crystal, space group, system, functional, mean outward shift of the defect site's first shell of neighbours [Å], largest shift of a host atom [Å]
Hf2ZrS3Se3, P3m1, "neutral Se-on-Hf antisite (next to 3 S and 3 Se), 36-atom cell", rev-vdW-DF2, 0.023, 0.141
Ni4AgCuSn2, No. 166, "neutral nickel-on-copper antisite, 32-atom cell", DFT (PBEsol), 0.009, 0.026
Mo2S3Se, No. 156, "neutral selenium-on-molybdenum antisite (next to 3 S and 3 Se), 24-atom cell", PBE+D3(BJ), 0.088, 0.206
HfPtSi2, No. 31, "neutral hafnium vacancy, 32-atom cell", DFT (PBEsol), -0.054, 0.208
Ga2AlP2As, Imm2, "neutral As-on-Ga antisite (next to 4 P), 30-atom cell", DFT (PBEsol), 0.138, 0.148
Ga6P5As, P3m1, "neutral As-on-Ga antisite (site 2 of 6), 36-atom cell", r2SCAN meta-GGA, 0.138, 0.139
PbSb2O3S3, Cm, "neutral Sb vacancy, 27-atom cell", r2SCAN meta-GGA, 0.520, 1.641
ZrSnSe4, No. 164, "neutral selenium vacancy (site 2 of 4), 36-atom cell", PBE+D3(BJ), 0.331, 0.358
rutile germanium oxide, No. 136, "neutral germanium vacancy, 24-atom cell", r2SCAN meta-GGA, 0.075, 0.084
L21 TiRu2Al, -, "neutral ruthenium vacancy, 32-atom cell", r2SCAN meta-GGA, -0.006, 0.020
Ti2WMoSi4, No. 25, "neutral silicon vacancy (next to 2 Mo, 6 Si, 2 Ti and 2 W), 32-atom cell", DFT (PBEsol), -0.068, 0.251
Hf2ZrNb2S10, No. 1, "neutral hafnium-on-niobium antisite (site 1 of 2), 30-atom cell", r2SCAN+D3(BJ), 0.028, 0.081
W2MoN3, No. 187, "neutral tungsten vacancy, 24-atom cell", DFT-LDA, 0.048, 0.117
TaNbC2, No. 187, "neutral carbon vacancy (next to 2 Nb and 3 Ta), 32-atom cell", r2SCAN meta-GGA, -0.009, 0.097
ScGe2SbTe5, No. 156, "neutral tellurium vacancy (next to 3 Sb), 36-atom cell", rev-vdW-DF2, -0.171, 0.178
Zn4TeSe3, No. 215, "neutral tellurium-on-selenium antisite, 32-atom cell", r2SCAN meta-GGA, 0.136, 0.136
Cd2GaTaP4, No. 25, "neutral cadmium vacancy, 32-atom cell", DFT (PBEsol), -0.310, 1.191
InGa4Sb5, No. 8, "neutral antimony vacancy (site 1 of 5), 30-atom cell", DFT (PBEsol), -0.498, 0.895
Sc2InAlN4, No. 156, "neutral aluminum vacancy, 32-atom cell", DFT (PBEsol), 0.264, 0.346
Mg2GeSiN4, No. 7, "neutral nitrogen vacancy (site 4 of 4), 32-atom cell", DFT-LDA, -0.045, 0.126
CdZn5S6, No. 156, "neutral sulfur vacancy (site 2 of 6), 48-atom cell", DFT (PBEsol), -0.211, 0.610
WMo3N4, No. 164, "neutral nitrogen vacancy (next to 3 Mo and 3 W), 32-atom cell", DFT (PBEsol), -0.014, 0.063
Ti3Co3Ge2Si, P3, "neutral Ge vacancy (next to 3 Co and 6 Ti), 27-atom cell", DFT (PBEsol), -0.149, 0.253
A15 Cr3Pt, Pm-3n, "neutral Pt vacancy, 32-atom cell", DFT (PBEsol), -0.152, 0.154